Computed values

## SiO2/Si(110) interface, Si atom (bonded to 1 H at 1.58 Å, 1 O at 1.64 Å and 2 Si at 2.32 to 2.37 Å; bonded to the added H; 0.7 Å into the Si from the interface) at interstitial H (charge +1; 1.2 Å into the Si from the interface) in a stack
HSE06 ΔSCF results
remark: atoms' shifts narrowly missed their lab check; one small model of the interface; includes a wider rearrangement of the stack; the frozen core made Si's shifts 12% too large in test molecules
core-level Si 2p binding-energy shift (relative to the mean line inside the Si without the defect): 2.15 eV

## bare W(110), inhibitor layer of pyridine (bound by pyridine → C5H4N* + ½ H2), 1.48 nm² cell, 0.7 molecules per nm²
r²SCAN+rVV10 results
work function: 4.54 eV

## InGaZnO4 in a low-density amorphous state at 5.24 g/cm³, O atom (bonded to 1 In and 2 Ga; 3.89 Å from the defect) at an O vacancy (charge 0; the missing O was bonded to 2 In and 1 Zn; nearest metals In at 1.8 Å, Zn at 2.1 Å, In at 2.5 Å, Ga at 3.1 Å and Ga at 3.6 Å)
LAK on r²SCAN geometries results
remark: such values missed their lab check; a learned potential made the glass; the sign means little, as η is near 1
quadrupole coupling C_Q of ¹⁷O: -5.07 MHz

## zinc-blende SiC (3C, F-43m) containing 7.6×10²⁰ P atoms/cm³ in place of 1.56% of the Si atoms, neutral dopants in a periodic supercell, undoped r2SCAN lattice parameters, without SOC
r2SCAN results
remark: the same calculation in HSE06 missed its lab check
optical effective mass (undoped host with as many electrons in rigid bands): 0.343 m_e
unscreened plasma energy (undoped host with as many electrons in rigid bands): 1.74 eV